{"formula": "monoclinic PtRuTa2", "sg": "C2/m", "xc": "DFT-HSE06", "remark": "doubtful: it includes the strain energy of another functional's geometry", "ΔHf [eV atom⁻¹]": -0.58}
{"formula": "InPt2Ti2", "case": "film, in (100) orientation,, ≈7-Å-thick layer with the outermost Pt substituted by Pd, indices in the ordered crystal's lattice basis", "xc": "HSEsol", "calculated Eg [eV]": 0.00}
{"formula": "ScInCrWO8", "sg": "P3m1", "xc": "DFT-HSE06", "volume [Å^3/atom]": 17.9}
{"formula": "Ti6CoSe2", "sg": "P31m", "case": "neutral Co-on-Se antisite, 27-atom cell", "xc": "DFT-HSE06", "N(E) within ~0.4 eV of EF [states/eV per atom]": 0.584}
{"formula": "monoclinic Nb2PdS6", "sg": "C2/m", "case": "titanium replacing niobium (TiNb), substituted fraction x = 1/6", "xc": "PET-OMAD-S (machine-learned potential)", "remark": "doubtful: it includes the strain energy of another functional's geometry", "substitutional energy [eV]": -0.20}
{"formula": "NiAuIn4", "sg": "P4/mmm", "case": "(101) surface, 14.6 Å film", "xc": "DFT-r2SCAN", "calculated Eg [eV]": 0.00}
{"formula": "orthorhombic CaO3Sn", "case": "bismuth replacing tin (BiSn), substituted fraction x = 1/8", "xc": "DFT-r2SCAN", "cell spin magnetic moment [μB]": 1, "highest spin magnetic moment among all atomic sites [μB]": 0.159}
{"formula": "tetragonal C4NbTa2Ti(110) slab", "sg": "P4/mmm", "case": "thickness t = 6.6 Å", "xc": "DFT-PBEsol", "surface energy [J/m2]": 1.74}